{"compound": "F-terminated amorphous Al2O3 (7.2 F nm⁻²)", "system": "surface Al atom (bonded to F and 3 O; 1.6 Å below the adsorbate-free surface's top heavy atom) beside intact adsorbed EtSH, coverage 0.90 per nm²", "method": "r2SCAN+rVV10", "remark": "one small patch, and a learned potential made the glass; the surface is metastable, as it has a lower form; a bond of the surface opens", "bond length Al-F [Å]": 1.65, "shortest bond length Al-O [Å]": 1.77, "longest bond length Al-O [Å]": 1.86}
{"compound": "gas-phase reaction BH2(NEt2) → BH2 + NEt2", "method": "a collision-limit estimate on ωB97M(2)//PBE0-D3(BJ)", "remark": "not checked against measurements", "log10 of an upper bound on the high-pressure rate constant in s⁻¹ (200 °C)": -41.9, "log10 of an upper bound on the high-pressure rate constant in s⁻¹ (300 °C)": -31.2, "log10 of an upper bound on the high-pressure rate constant in s⁻¹ (400 °C)": -23.7}
{"compound": "Pca2₁ Hf0.5Zr0.5O2 with 12.5% La on cation sites, compensated by vacancies on 3.12% of O sites", "system": "(001) film at +2% biaxial strain, one quasi-random Hf14Zr14La4O62 cell, single domain, axis 1 the long one and 3 along the polarization as counted from fluorite", "method": "r2SCAN+rVV10", "remark": "not checked against measurements; the polar phase is strongly distorted", "piezoelectric constant d33,f of a clamped film (along its normal) [pm/V]": -4.02}
{"compound": "EI fragmentation HfF2(OH)2 + e⁻ → [OH]⁺ + HfF2(OH) + 2e⁻ (gas phase)", "method": "r2SCAN-D4//ωB97X-D3(BJ)", "remark": "not checked against measurements", "thermochemical threshold energy at 0 K [eV]": 18.60}
{"compound": "diamond-cubic germanium", "space_group": "Fd-3m, no. 227", "system": "substitutional manganese dopant (Mn_Ge), in its lowest form at each charge", "method": "r2SCAN meta-GGA", "transition level above valence band (0/-1) [eV]": 0.12, "pressure coefficient of the transition level's height above the valence band (0/-1) [meV/GPa]": 7, "pressure coefficient of the transition level's depth below the conduction band (0/-1) [meV/GPa]": 39, "lab value": "Ge (Fd-3m): defect level above the valence band = 0.3 eV (for Mn, 300 K, acceptor)"}
{"compound": "OCH3-terminated α-cristobalite SiO2(101) (4.9 OCH3/nm²)", "system": "reaction aniline → NHPh* + H* (by N-H scission, opening one of the surface's Si-O bonds), 1.63 nm² cell, gas at 10 Pa", "method": "transition-state theory on optB88-vdW//r2SCAN+rVV10", "remark": "r2SCAN+rVV10 missed its lab check on sticking probabilities; the product can fall back, so it assumes a further step that takes 1 s; with estimated vibrations", "log10 of the net rate per site in s⁻¹, ignoring competing reactions (150 °C)": -24.7, "log10 of the net rate per site in s⁻¹, ignoring competing reactions (250 °C)": -22.9, "log10 of the net rate per site in s⁻¹, ignoring competing reactions (350 °C)": -21.7, "log10 of the net rate per site in s⁻¹, ignoring competing reactions (450 °C)": -20.8}
{"compound": "free-standing β-Ga2O3 (001) slab (C2/m phase) with 6 cation layers", "system": "indexed on a 12.2 × 3.0 × 5.8 Å cell, 2×1 cell, with 2 NH3 taken up on each face per 37 Å² cell", "method": "r2SCAN+rVV10", "remark": "not checked against measurements; sensitive to the arrangement of H", "mean cation Bader charge in cation layer 1 (counted from the face with the higher vacuum level) [e]": 1.91, "mean cation Bader charge in cation layer 2 (counted from the face with the higher vacuum level) [e]": 1.95, "mean cation Bader charge in cation layer 3 (counted from the face with the higher vacuum level) [e]": 1.96, "mean cation Bader charge in cation layer 4 (counted from the face with the higher vacuum level) [e]": 1.96, "mean cation Bader charge in cation layer 5 (counted from the face with the higher vacuum level) [e]": 1.96, "mean cation Bader charge in cation layer 6 (counted from the face with the higher vacuum level) [e]": 1.92}
{"compound": "the reaction CH3C(O)NCH* → CH3C(O)NC* + H* on Cu(111)", "method": "rev-vdW-DF2", "C-H distance in the transition state (breaking bond) [Å]": 1.57, "magnitude of the transition state's imaginary frequency (rigid slab) [cm-1]": 844, "net Bader charge on the adsorbate in the transition state [e]": -0.73, "zero-point correction to the forward barrier [eV]": -0.20}
{"compound": "rock salt GaN with Ca on 16.7% of the cation sites and Hf on 16.7% of the cation sites", "system": "stress-free, one quasi-random Ga32Ca8Hf8N48 cell", "method": "DFT-LDA", "remark": "the same calculation in r2SCAN+rVV10 missed its lab check", "energy relative to the wurtzite phase [meV per formula unit]": 335.3}
{"compound": "gaseous PH2Br", "system": "name: bromophosphine", "method": "B2GP-PLYP-D3(BJ)//ωB97X-D3(BJ)", "remark": "not checked against measurements", "adiabatic ionization energy [eV]": 9.42, "adiabatic electron affinity [eV]": 0.94, "anion vertical detachment energy [eV]": 2.43}
{"compound": "O-site Cl dopant in a-InGaZnO4", "system": "at an O site originally bonded to Ga at 1.90 Å, Zn at 2.13 Å, In at 2.18 Å, In at 2.25 Å", "method": "DD-PBE0", "remark": "a learned potential made the glass; not checked against measurements; one site in one model; the ion has left its site, so it's more like an interstitial near a neutral vacancy; includes a lasting rearrangement of the glass", "transition level below conduction band (+1/-1) [eV]": -0.23}
{"compound": "niobium arsenide", "space_group": "I41md, no. 109", "system": "free-standing (001) slab, 1.18 nm thick,, 8 atomic layers, unlike faces with the top one Nb-terminated, with 8.3 Cl atoms/nm² adsorbed in an ordered layer on the top face", "method": "PBEsol on rescaled r2SCAN geometries", "density of states at the Fermi level (per atom of the conductor) [states/(eV atom)]": 0.503}
{"compound": "*HCN → *CH + *N on Ru(0001) predosed with nitrogen to 5.9 atoms nm⁻²", "system": "1.02 nm² cell", "method": "r2SCAN+rVV10//rev-vdW-DF2", "remark": "the same calculation in rev-vdW-DF2 missed its lab check on clean surfaces' barriers; the barrier may be too high, as the path starts above the reactants' lowest state; any barrier to entering the layer is left out", "energy of the transition state relative to the gas-phase reactant [eV]": -0.11}
{"compound": "adsorbate-free Mo (110) facet", "system": "surface Mo atom (bonded to 10 Mo, and to O of the adsorbate; 0.1 Å above the adsorbate-free surface's top heavy atom; one of 3 alike) beside intact adsorbed Si(OEt)4, coverage 0.89 per nm²", "method": "r2SCAN ΔSCF on r2SCAN+rVV10 geometries", "remark": "its lab check passed, but had no case like this; partly dissociated, with a bond stretched by over 18%", "core-level Mo 3d5/2 binding energy (from the Fermi level, calibrated to one measured line) [eV]": 227.86, "core-level Mo 3d5/2 binding-energy shift (relative to the substrate's own line) [eV]": -0.04, "initial-state part of the Mo 3d5/2 shift (relative to the substrate's own line) [eV]": 0.10, "final-state (screening) part of the Mo 3d5/2 shift (relative to the substrate's own line) [eV]": -0.14}
{"compound": "amorphous In-Ga-Zn oxide (In:Ga:Zn = 2:1:2)", "system": "In atom (with a share of the trapped electrons; neighbours O at 2.15, 2.18 and 2.46 Å; nearest metal In at 2.81 Å; 2.0 Å from the defect) at an O vacancy (charge 0; the missing O was bonded to 2 In and 2 Zn; nearest metals In at 2.0 Å, In at 2.2 Å, Zn at 2.6 Å, Zn at 3.1 Å and In at 3.7 Å)", "method": "LAK ΔSCF on r2SCAN geometries", "remark": "not checked against measurements; a learned potential made the glass; it may ionize in a larger cell", "core-level In 3d binding-energy shift (relative to its element's mean in the defect-free film) [eV]": -0.53}
{"compound": "hydroxyl-terminated wurtzite ZnO(0001) with bridging OH at a surface density of 5.6 nm⁻²", "system": "surface Zn atom (bonded to 4 O; 1.3 Å below the adsorbate-free surface's top heavy atom; one of 2 alike) beside reacted EtOH (split into C2H5O (on Zn) and H (on O)), coverage 0.92 per nm²", "method": "r2SCAN+rVV10", "remark": "the slab has an unscreened polarization field; other products may be lower", "shortest bond length Zn-O [Å]": 1.96, "longest bond length Zn-O [Å]": 2.10}